Calculated properties

compound, symmetry, system, functional, remark, result
NbI5 + Al(C2H5)3 → Nb(C2H5)I4 + Al(C2H5)2I (gas-phase ligand exchange), -, -, ωB97M-V//ωB97X-D3(BJ), -, Eckart transmission coefficient for the highest-energy transition state at 100 °C 1; Eckart transmission coefficient for the highest-energy transition state at 200 °C 1; Eckart transmission coefficient for the highest-energy transition state at 300 °C 1; Eckart transmission coefficient for the highest-energy transition state at 400 °C 1
AlMo3, "Pm-3n, no. 223", "vacancy-mediated scandium diffusion, substituting for Mo, as a complex with a vacant Mo site", PBEsol on r²SCAN geometries, not checked against measurements, "vacancy–solute binding energy, positive for attraction 0.74 eV"